First-principles data

[r2SCAN] AuEuGe in No. 44: Au-site V_zz = 38.9 ×10²¹ V/m², EFG asymmetry (Au) = 0.12, Au NQCC (absolute value) = 514 MHz, highest pure quadrupole resonance frequency of gold = 258 MHz
[r2SCAN] Ca5Ir3O12 in P-62m: Ir-site V_zz = -4.72 ×10²¹ V/m², EFG asymmetry (Ir) = 0.27, Ir NQCC (absolute value) = 93.1 MHz, highest pure quadrupole resonance frequency of iridium = 47.1 MHz